Computed values

formula	space group	theory	atomic volume [Å³/atom]
monoclinic Sc2Fe2Si2C	C2/m, No. 12	DFT (r2SCAN)	14
rhombohedral TlLaTe2	R-3m, No. 166	DFT (r2SCAN)	38
ScPt2	Immm	DFT (r2SCAN)	17
AgZn2BS4	P-42m	r2SCANh	18